Calculations on a Sb substitutional on Te (Sb<sub>Te</sub>) in zinc blende cadmium(II) telluride (No. 216) with DD-RSH-CAM yield a nearest-neighbor Sb-Cd distance (charge state +1) of 2.82 angstrom, an antimony displacement from the lattice site in the +1 charge state of 0.71 angstrom, a nearest-neighbor Sb-Cd distance (charge state 0) of 2.76 angstrom and an antimony displacement from the lattice site in the 0 charge state of 0.04 angstrom.